When orthorhombic Y4Pt3Ga (Pmm2, no. 25) is calculated with r²SCAN, the calculated bandgap is 0.00 eV.

When a (01-12)-oriented surface of rhombohedral Ca4Al2Si2O11 (R-3c, no. 167) is calculated with r²SCAN, the surface energy σ is 1.29 J m-2.